First-principles data

Formula  Space group  Functional  Remark  Mixing energy relative to SrMg2Ti2O7 and BaMg2Ti2O7 in the Cm structure [meV per atom]
ordered Ba0.5Sr0.5Mg2Ti2O7  Cm  optPBE-vdW  doubtful: it includes the strain energy of another functional's geometry  1.053